Computed values

## orthorhombic La5Ni6 (Cmmm)
r²SCAN results
ρλ product along the least favorable axis: 31.1 ×10⁻¹⁶ Ω m²

## tetragonal MnNi8 (I4/mmm)
r²SCAN results
ρλ product along the least favorable axis: 8.56 ×10⁻¹⁶ Ω m²
transport spin polarisation: 69 %

## Mo2IrPt (Pmm2)
r²SCAN results
ρλ product along the least favorable axis: 14.0 ×10⁻¹⁶ Ω m²

## rhombohedral Hf3Ni8Ga (R3m)
r²SCAN results
ρλ product along the least favorable axis: 18.7 ×10⁻¹⁶ Ω m²
transport spin polarisation: 4 %

## tetragonal Mg3Au12In (P4/mmm)
r²SCAN results
ρλ product along the least favorable axis: 12.4 ×10⁻¹⁶ Ω m²

## rhombohedral Mn2Pd3CuIn2 (R3m)
r²SCAN results
ρλ product along the least favorable axis: 14.1 ×10⁻¹⁶ Ω m²
transport spin polarisation: 46 %

## monoclinic Ca2MgAu2Ga3 (Cm)
r²SCAN results
ρλ product along the least favorable axis: 25.2 ×10⁻¹⁶ Ω m²

## hexagonal Hf3NiAu2Al3 (P-62m)
r²SCAN results
ρλ product along the least favorable axis: 45.9 ×10⁻¹⁶ Ω m²

## tetragonal Ca2Cu4AgGe3 (P-4m2)
r²SCAN results
ρλ product along the least favorable axis: 23.0 ×10⁻¹⁶ Ω m²

## orthorhombic LaMg2Zn (Cmcm)
r²SCAN results
ρλ product along the least favorable axis: 25.0 ×10⁻¹⁶ Ω m²

## tetragonal La8GeAs5 (I-4)
r2SCAN+rVV10 results
ρλ product along the least favorable axis: 25.4 ×10⁻¹⁶ Ω m²

## tetragonal PdCu2Zn5 (I4/mmm)
r²SCAN results
ρλ product along the least favorable axis: 10.0 ×10⁻¹⁶ Ω m²

## PtVS2 (R-3m)
r²SCAN results
ρλ product along the least favorable axis: 37.3 ×10⁻¹⁶ Ω m²

## ScMg2Sb (P4/mmm)
r²SCAN results
ρλ product along the least favorable axis: 18.3 ×10⁻¹⁶ Ω m²

## tetragonal Au4GaGe (P4/mmm)
r²SCAN results
ρλ product along the least favorable axis: 9.67 ×10⁻¹⁶ Ω m²

## TiAg4Zn5 (P4/mmm)
r²SCAN results
ρλ product along the least favorable axis: 13.7 ×10⁻¹⁶ Ω m²
transport spin polarisation: -7 %

## orthorhombic LaPtZn2Ga (Imm2)
r²SCAN results
ρλ product along the least favorable axis: 19.3 ×10⁻¹⁶ Ω m²

## tetragonal MoFe2Rh5 (I4/mmm)
r²SCAN results
ρλ product along the least favorable axis: 44.1 ×10⁻¹⁶ Ω m²

## tetragonal Ti5CrFe4 (P4/mmm)
r²SCAN results
ρλ product along the least favorable axis: 32.0 ×10⁻¹⁶ Ω m²
transport spin polarisation: 1 %

## orthorhombic La4Ga3Ge (Pmm2)
r²SCAN results
ρλ product along the least favorable axis: 61.7 ×10⁻¹⁶ Ω m²
transport spin polarisation: 31 %

## orthorhombic BaYbMgAs2 (Cmc2_1)
r2SCAN+rVV10 results
ρλ product along the least favorable axis: 655 ×10⁻¹⁶ Ω m²

## orthorhombic Ag3F (Pmm2)
r²SCAN results
ρλ product along the least favorable axis: 83.9 ×10⁻¹⁶ Ω m²

## La3PdIn5 (P-62m)
r²SCAN results
ρλ product along the least favorable axis: 41.9 ×10⁻¹⁶ Ω m²

## orthorhombic LaPd (Cmcm)
r²SCAN results
ρλ product along the least favorable axis: 17.8 ×10⁻¹⁶ Ω m²